Computed values

- AlLiNa2F6 (Ibca): r²SCAN+rVV10 lowest optical phonon frequency at Γ 54 1/cm, wavenumber of the highest vibrational mode at the Brillouin zone center with TO–LO splitting 705 1/cm
- TlSeCN (Pbcm): r²SCAN+rVV10 lowest optical phonon frequency at Γ 28 1/cm, wavenumber of the highest vibrational mode at the Brillouin zone center with TO–LO splitting 2079 1/cm